Simulation summary

hybrid DFT (HSE06) predicts that V_O near the a-Al2O3/bixbyite-In2O3(001) interface (2.5 Å on the In2O3 (bixbyite) side of interface 2, site bonded to 4 indium atoms) (remark: one site in one model; one charge is only metastable; this method missed its lab check; includes rebonding) has a vertical level above valence band of bixbyite In2O3 (charge +2 to +1) of 3.21 eV, a reorganisation energy released in charge state +1 after vertical charge transition from +2 of 0.47 eV, a vertical level above valence band of bixbyite In2O3 (charge +1 to +2) of 1.85 eV, a reorganisation energy released in charge state +2 after vertical charge transition from +1 of 0.89 eV and a mass-weighted displacement ΔQ between charge states +2 and +1 of 6.3 amu^½ Å.